Simulation summary

Calculations on Fe migration by the vacancy mechanism in Ni3Si (space group Pm-3m) (on Ni's site, paired with a vacancy of Ni) with optB86b-vdW on r2SCAN geometries (remark: not checked against measurements; an upper bound; activation energies built on it missed their lab check) yield a migration barrier (in all three dimensions) of 0.99 eV and a top of the highest hop in which the guest moves (above the lowest guest-vacancy pair) of 0.74 eV.
With optB86b-vdW on r2SCAN geometries, we obtain for vacancy-mediated migration of Ca in Nb$_2$N (diniobium nitride) (space group No. 162) (occupying the Nb lattice site, associated with a missing Nb atom) (remark: not checked against measurements; activation energies built on it missed their lab check) a migration barrier (within the (001) plane) of 3.46 eV, a upper bound on the migration barrier (in all three dimensions) of 3.72 eV and a top of the highest hop in which the guest moves (above the lowest guest-vacancy pair) of 1.79 eV.
Calculations on interstitial vanadium diffusion in TaSi$_2$ (tantalum disilicide) (space group No. 180) with r2SCAN meta-GGA (remark: not checked against measurements) yield a migration barrier (in all three dimensions) of 1.48 eV and a solution energy at the highest saddle (against bulk V) of 5.16 eV.
Calculations on diffusion of the O vacancy along the Σ5 (310)[001] symmetric tilt grain boundary in rock-salt MgO (charge state q = +2) with HSE06 hybrid DFT (remark: the same calculation in r2SCAN missed its lab check; no finite-size charge correction) yield a migration barrier (along [001]) of 1.53 eV, a migration barrier (along [1-30]) of 2.14 eV and a migration barrier in the easiest direction minus the bulk's of -0.64 eV.
With RPBE, we obtain for diffusion of the interstitial H in bulk WC-type TaN (remark: not checked against measurements) a migration barrier of 1.89 eV.
Calculations on $\mathrm{Rh_{i}}$ diffusion in TiC (titanium carbide) (space group No. 225) with RPBE on r2SCAN geometries (remark: not checked against measurements) yield a migration barrier (in all three dimensions) of 1.68 eV, a solution energy at the highest saddle (against bulk Rh) of 8.16 eV, an energy of the true interstitial above the lowest form, where it takes a host atom's site of 1.60 eV and a migration barrier as a true interstitial, never resting on a host atom's site of 0.49 eV.
Calculations on migration of the $\mathrm{N_{O}}$–$\mathrm{V_{O}}$ pair in ZrSiO$_4$ (zirconium silicate) (space group No. 141) (path: the lowest for long-range travel, charge -1) with DFT (PBEsol) (remark: not checked against measurements) yield a migration barrier of 3.61 eV.
Calculations on diffusion of the interstitial C in bulk RhAl with DFT (PBEsol) (remark: the same calculation in r2SCAN missed its lab check) yield a migration barrier of 0.53 eV.
Calculations on vacancy-mediated migration of Na in NbSi$_2$ (niobium disilicide) (space group No. 180) (occupying the Si lattice site, associated with a missing Si atom) with PBEsol on r2SCAN geometries (remark: not checked against measurements; activation energies built on it missed their lab check) yield a migration barrier (along [001]) of 1.47 eV, a upper bound on the migration barrier (in all three dimensions) of 1.58 eV and a top of the highest hop in which the guest moves (above the lowest guest-vacancy pair) of 0.08 eV.
With r2SCAN meta-GGA, we obtain for $\mathrm{In_{i}}$ diffusion in CoSi$_2$ (cobalt disilicide) (space group No. 225) (remark: not checked against measurements) a migration barrier (in all three dimensions) of 2.55 eV, a solution energy at the highest saddle (against bulk In) of 5.93 eV, an energy of the true interstitial above the lowest form, where it takes a host atom's site of 1.44 eV and a migration barrier as a true interstitial, never resting on a host atom's site of 3.14 eV.
With RPBE, we obtain for diffusion of the pair of substitutional W and a vacancy on Al sites along the (112)[1-10] symmetric tilt grain boundary in θ-CuAl2 (remark: not checked against measurements; the defect's lowest form includes an antisite, and might come apart; a path might leave an antisite behind; may depend on the cell's width; a lower path may exist) a migration barrier (along [1-10]) of 2.09 eV, a migration barrier (along [11-1]) of 2.09 eV, a migration barrier in the easiest direction minus the bulk's of 1.03 eV and a migration barrier in the easiest direction minus the bulk's, plus the segregation energy of -0.24 eV.
Calculations on $\mathrm{Cr_{i}}$ diffusion in NiSi (nickel monosilicide) (space group No. 62) (cell setting with b < a < c) with optB86b-vdW on r2SCAN geometries (remark: not checked against measurements) yield a migration barrier (within the (100) plane) of 2.67 eV, a upper bound on the migration barrier (in all three dimensions) of 2.96 eV, a solution energy at the highest saddle (against bulk Cr) of 4.47 eV, an energy of the true interstitial above the lowest form, where it takes a host atom's site of 1.51 eV and a migration barrier as a true interstitial, never resting on a host atom's site of 1.16 eV.
Calculations on $\mathrm{Ta_{i}}$ diffusion in Mo$_3$Si (trimolybdenum silicide) (space group No. 223) with RPBE on r2SCAN geometries (remark: not checked against measurements) yield a migration barrier (in all three dimensions) of 2.06 eV, a solution energy at the highest saddle (against bulk Ta) of 8.72 eV, an energy of the true interstitial above the lowest form, where it takes a host atom's site of 1.58 eV and a migration barrier as a true interstitial, never resting on a host atom's site of 0.93 eV.
With RPBE on r2SCAN geometries, we obtain for vacancy-mediated migration of Cd in Ta (tantalum) (space group No. 229) (occupying the Ta lattice site, associated with a missing Ta atom) (remark: not checked against measurements) a migration barrier (in all three dimensions) of 0.87 eV, a top of the highest hop in which the guest moves (above the lowest guest-vacancy pair) of 0.70 eV and a solute-vacancy binding energy (positive if they attract) of 0.27 eV.
Calculations on vacancy-mediated migration of Na in Os (osmium) (space group No. 194) (occupying the Os lattice site, associated with a missing Os atom) with RPBE on r2SCAN geometries (remark: not checked against measurements) yield a migration barrier (within the (001) plane) of 2.81 eV, a upper bound on the migration barrier (in all three dimensions) of 2.94 eV, a top of the highest hop in which the guest moves (above the lowest guest-vacancy pair) of 0.65 eV and a solute-vacancy binding energy (positive if they attract) of 0.47 eV.
With RPBE, we obtain for diffusion of the pair of substitutional Mg and a vacancy on Al sites along the Σ3 (112)[1-10] symmetric tilt grain boundary in L12 Al3Sc (remark: not checked against measurements) a migration barrier (along [1-10]) of 1.19 eV, a migration barrier (along [11-1]) of 1.21 eV, a migration barrier in the easiest direction minus the bulk's of 0.24 eV and a migration barrier in the easiest direction minus the bulk's, plus the segregation energy of -0.18 eV.
With r2SCAN meta-GGA, we obtain for diffusion of the pair of substitutional Mn and a vacancy on Si sites along the (131) twin boundary in C54 TiSi2 (taking a as the shortest and c as the longest cell axis) (remark: not checked against measurements) a migration barrier (along [10-1]) of 1.50 eV, a migration barrier (in the plane, perpendicular to [10-1]) of 2.06 eV, a migration barrier in the easiest direction minus the bulk's of 0.59 eV and a migration barrier in the easiest direction minus the bulk's, plus the segregation energy of -1.17 eV.
With r2SCAN meta-GGA, we obtain for $\mathrm{In_{i}}$ diffusion in cubic yttrium oxide (path: the lowest for long-range travel, charge +1) (remark: not checked against measurements) a migration barrier of 1.02 eV, a migration volume (positive if pressure raises the barrier) of 4.7 Å³, a slope of the migration barrier with tensile biaxial strain in the (001) plane (minimum over orientations) of -107 meV/%, a slope of the migration barrier with tensile biaxial strain in the (001) plane (maximum over orientations) of 26 meV/%, a slope of the migration barrier with tensile strain under uniaxial stress along [110] (minimum over orientations) of -43 meV/% and a slope of the migration barrier with tensile strain under uniaxial stress along [110] (maximum over orientations) of 34 meV/%.
With DFT (PBEsol), we obtain for diffusion of the O self-interstitial along the (110) twin boundary in monoclinic ZrO2 (charge state q = 0) (remark: the same calculation in r2SCAN missed its lab check) a migration barrier (along [001]) of 1.07 eV, a migration barrier (in the plane, perpendicular to [001]) of 1.26 eV, a migration barrier in the easiest direction minus the bulk's of 0.26 eV and a migration barrier in the easiest direction minus the bulk's, plus the segregation energy of -0.03 eV.
Calculations on $\mathrm{Sb_{i}}$ diffusion in Ta$_2$N (ditantalum nitride) (space group No. 162) with RPBE on r2SCAN geometries (remark: not checked against measurements) yield a migration barrier (within the (001) plane) of 1.21 eV, a migration barrier (in all three dimensions) of 2.60 eV and a solution energy at the highest saddle (against bulk Sb) of 10.01 eV.
Calculations on diffusion of the pair of substitutional Pt and a vacancy on Ni sites along the Σ5 (310)[001] symmetric tilt grain boundary in CsCl-type NiAl with DFT (PBEsol) (remark: not checked against measurements; a lower path may exist) yield a migration barrier (along [001]) of 1.71 eV.
Calculations on vacancy-mediated migration of Ir in Ti$_2$N (dititanium nitride) (space group No. 136) (occupying the Ti lattice site, associated with a missing Ti atom) with RPBE on r2SCAN geometries (remark: not checked against measurements; activation energies built on it missed their lab check) yield a migration barrier (within the (001) plane) of 2.17 eV, a upper bound on the migration barrier (in all three dimensions) of 2.20 eV and a top of the highest hop in which the guest moves (above the lowest guest-vacancy pair) of 2.00 eV.
With RPBE on r2SCAN geometries, we obtain for $\mathrm{Ir_{i}}$ diffusion in Ti$_2$AlN (space group No. 194) (remark: not checked against measurements) a migration barrier (within the (001) plane) of 0.28 eV, a upper bound on the migration barrier (in all three dimensions) of 8.56 eV and a solution energy at the highest saddle (against bulk Ir) of 1.04 eV.
With r2SCAN meta-GGA, we obtain for $\mathrm{Be_{i}}$ diffusion in Ti$_3$SiC$_2$ (titanium silicon carbide) (space group No. 194) (remark: not checked against measurements) a migration barrier (within the (001) plane) of 0.86 eV, a upper bound on the migration barrier (in all three dimensions) of 4.76 eV and a solution energy at the highest saddle (against bulk Be) of 1.22 eV.